Calculations on cubic Fr₂TlInCl₆ (space group Fm3̄m) with r²SCAN+rVV10 yield an electron density of states mass of 0.98 m_e, an effective density of conduction states at 300 K of 2.4e+19 per cm³, a distance to the next conduction band of 2.69 eV, a hole mass of 0.73 m_e, a hole density of states mass of 2.4 m_e and an effective density of valence states at 300 K of 9.4e+19 per cm³. With r²SCAN, we obtain for orthorhombic Cr₅NiRh₆ (space group Immm) a plasma frequency of 3.26 eV, a rms Fermi velocity of 2.72 ×10⁵ m/s, a resistivity times mean free path of 13.9 ×10⁻¹⁶ Ω m², a lowest plasma frequency of 2.91 eV, a highest plasma frequency of 3.72 eV and a resistivity times mean free path along best axis of 10.9 ×10⁻¹⁶ Ω m². Calculations on hexagonal MgAu₄Al₂ (space group P6₃/mmc) with r²SCAN yield an absorption of a small sphere in water (400 to 700 nm) of 11 μm²/μm³ and an absorption of a small sphere in water (700 to 1350 nm) of 2.9 μm²/μm³. With r²SCAN, we obtain for tetragonal Cs₂AgNpO₆ (space group I4/mmm) (remark: Its Ag is formally divalent, but has no moment here. Opposed spins weren't tried, and may lie lower and have a far wider gap, so this state and its values may be false) a distance to the next valence band of 0.14 eV. Calculations on hexagonal V₄AlC₂P (space group P6̄m2) with r²SCAN yield an electrons per atom (filled shells, P 3p) of 3.6 and a band centre from the Fermi level (filled shells, P 3p) of -4.70 eV. Calculations on C10H10Cl2Cr2N2O6 (space group P21/c) with r²SCAN+rVV10 yield a field gradient Vzz (N) of 1.65 ×10²¹ V/m², a field gradient's asymmetry (N) of 0.15, a quadrupole coupling size (N) of 0.815 MHz, a highest NQR line (N) of 0.642 MHz, a field gradient Vzz (Cr) of 7.33 ×10²¹ V/m² and a field gradient's asymmetry (Cr) of 0.04. With r²SCAN, we obtain for tetragonal Nb₄Fe₄Si₇ (space group I4/mmm) a formation energy of -0.53 eV/atom. With r²SCAN+rVV10, we obtain for monoclinic C₂₀H₁₂Ag₂O₄ (space group C2/c) a hole mass (along c) of 1.3 m_e and a hole mass (along b) of 2.5 m_e. With r²SCAN, we obtain for monoclinic PdAu₂Ge₄ (space group P2/m) a mean Bader charge (Pd) of -0.52 e, a mean Bader charge (Au) of -0.50 e and a mean Bader charge (Ge) of 0.38 e. Calculations on orthorhombic ScRuAs (space group Ima2) with r²SCAN yield a states at the Fermi level per eV per atom of its element (Sc 3d) of 0.34, a states at the Fermi level per eV per atom of its element (Ru 4d) of 0.49, a states at the Fermi level per eV per atom of its element (As 4s) of 0.010 and a states at the Fermi level per eV per atom of its element (As 4p) of 0.11. With r²SCAN, we obtain for CrRh3Ir6 (space group P21/m) a states at the Fermi level per eV per atom of its element (Cr 3d) of 0.79, a states at the Fermi level per eV per atom of its element (Rh 4d) of 0.97 and a states at the Fermi level per eV per atom of its element (Ir 5d) of 0.80. With r²SCAN, we obtain for BaCrPdAs2 (space group I-4m2) a mean Bader basin volume (Ba) of 26.9 Å³, a mean Bader basin volume (Cr) of 13.0 Å³, a mean Bader basin volume (Pd) of 20.2 Å³ and a mean Bader basin volume (As) of 26.2 Å³.